DFT results

| Compound | Space group | Case | Theory | Result |
|---|---|---|---|---|
| yttrium nickelate | R-3c | - | PBEsol | V/N 10 Å³ per atom |
| InGaTe2 | I4/mcm | at 4 GPa, started as I4/mcm | r2SCAN | computed electronic band gap 0.0 eV |
| GeSi4 | R-3m | - | MACE-MPA-0 (machine-learned potential) | E_f 0.0 eV/atom |
| TiMoTe4 | P-3m1 | - | LDA (VWN) | computed electronic band gap 0.0 eV |
| V2Nb3Ta2C7 | R3m | -1% uniaxial strain along [0001] | PET-OMat-S (machine-learned potential) | V/N 11 Å³ per atom |
| CrTlKO3 | Cmcm | - | PBE+U | V/N 19 Å³ per atom |
| InFeCsF6 | Imma | - | PBE+U | computed gap between occupied and unoccupied bands at the sampled k-points (may overestimate the band gap, reported as 0 below 0.1 eV) 2.05 eV |
| NbBiSn2O6 | - | 2D slab, both in-plane lattice constants changed by +1.6% | r2SCAN | IP 5.8 eV |